## CH2CHCH2-precovered Ru(0001) (2.9 CH2CHCH2 per nm²) with adsorbed N2, 1.02 nm² of surface per periodic cell
optB88-vdW//rev-vdW-DF2 results
remark: the same calculation in rev-vdW-DF2 missed its lab check on clean surfaces
adsorption energy (negative values indicate binding): -0.76 eV
adsorption energy penalty vs. the clean surface (positive = weaker binding): -0.03 eV

## CoCl2 adsorbed on Si-terminated CoSi2(111) precovered with 6.3 I per nm², 1.12 nm² cell
RPBE//rev-vdW-DF2 results
remark: the same calculation in rev-vdW-DF2 missed its lab check on clean surfaces; the layer rearranges into a lower form than its reference
adsorption energy (negative values indicate binding): -0.92 eV
adsorption energy penalty vs. the clean surface (positive = weaker binding): 1.45 eV